Simulation summary

O-substituted N dangling bond (two Ga and one Al back-bond) near the interface of Si3N4 grown on the polar faces of Al0.25Ga0.75N, 1.0 Å deep in Al0.25Ga0.75N, interface 2, N-face (000-1) Al0.25Ga0.75N/Si3N4
functional: DFT-HSE06
remark: one site in one model; shallow levels aren't counted
stable charge state for E_F from E_V to E_C in Al0.25Ga0.75N: 0.00 e

Al2O3/Al0.25Ga0.75N(0001) with Ga_Al near the interface, interface 2 between Al0.25Ga0.75N (N face, (000-1)) and amorphous Al2O3, 4.8 Å into the Al2O3, 5 O nearest neighbours
functional: DFT-r2SCAN
remark: one site in one model; shallow levels aren't counted
stable charge state for E_F from E_V to E_C in Al0.25Ga0.75N: 0.00 e